We ran HSE06 on NbTiGe [#139] and found that its electronic DOS in a window of about ±0.2 eV centered on the Fermi energy is 0.426 states/eV per atom.